Computed values

rhombohedral Mg2BeCdS4 (space group R3m, no. 160), neutral Mg-on-Be antisite defect (Mg_{Be}) (site 1 of 2), supercell of 64 atoms | r²SCAN | calculated largest Eg near the Fermi energy 2.676 eV | calculated electronic gap between occupied and empty levels 2.676 eV
orthorhombic TiAuAlGa (space group Pmmm, no. 47) | PET-MAD-S 1.6 (machine-learned potential) | mean atomic volume 15.7 Å³ per atom
trigonal Hf2Zr2NbS10 (space group P3m1, no. 156), neutral vacant S site (Va_{S}) (site 1 of 10), supercell of 45 atoms | r²SCAN | average DOS within approximately ±0.4 eV of the Fermi level 0.331 states/eV per atom
CaYPd6 (space group P-6m2), neutral H interstitial, 24-atom cell | r²SCAN | displacement d_max of the most displaced host atom 0.062 Å
tetragonal Mg4AsSe2I (space group I-4, no. 82) | rVV10 (remark: doubtful: it includes the strain energy of another functional's geometry) | enthalpy of formation -1.02 eV atom⁻¹
monoclinic Co10CuNi (space group Cm, no. 8) | WC | net spin moment 1.36 Bohr magnetons per atom
cubic NaCaCrH6 (space group F-43m, no. 216), Ni dopant on a Cr site (Ni_{Cr}), 1-in-4 replacement | optB86b-vdW (remark: doubtful: the moment doesn't fit the electron count, so bands are partly filled on this k-mesh) | total magnetization of the cell 8.605 Bohr magnetons | maximum spin magnetic moment on a single atom 2.619 Bohr magnetons
monoclinic BaSr3S2H4 (space group Cm, no. 8) | r²SCAN | mean nearest-neighbour (NN) distance of barium for a coordination number of 4 2.697 Å | mean nearest-neighbour (NN) distance of strontium for a coordination number of 4 2.592 Å